{"compound": "MoP (31-44) twin boundary (WC type)", "method": "r²SCAN", "nearest-neighbor Mo-Mo distance (shortest) [angstrom]": 2.89, "smallest distance between an molybdenum atom and any phosphorus atom [angstrom]": 2.34, "nearest-neighbor P-P distance (shortest) [angstrom]": 2.32}
{"compound": "Σ65 (970)[001] symmetric tilt grain boundary in bcc Mo", "method": "r²SCAN", "nearest-neighbor Mo-Mo distance (shortest) [angstrom]": 2.44}